Calculated properties

When orthorhombic Fe2C (diiron carbide) (Pbcn, no. 60) is calculated with r²SCAN, the net magnetization is 1.31 μB per atom. As measured, Fe2C (ε) has a saturation moment per atom of 1.15 μB.
We ran r²SCAN on tetragonal Sc4Mg3 (I4/mmm, no. 139) and found that its net magnetization is 0.00 μB per atom.
We ran r2SCAN+U on AgCo3(HPO4)2(PO4) (C2/c) and found that its net magnetization is 0.14 μB per atom.
When monoclinic TlCrP2S7 (C2, no. 5) is calculated with r²SCAN, the net magnetization is 0.00 μB per atom.
When tetragonal Ni4Ir3 (I4/mmm, no. 139) is calculated with r²SCAN, the net magnetization is 0.00 μB per atom.
When monoclinic Li2Hg2IrO6 (C2/m, no. 12) is calculated with r²SCAN, the net magnetization is 0.09 μB per atom.
When CuAl2Cl8 (P21/c) is calculated with r2SCAN+U+rVV10, the net magnetization is 0.09 μB per atom.
When NiRhCu4 (P4/mmm) is calculated with r²SCAN, the net magnetization is 0.13 μB per atom.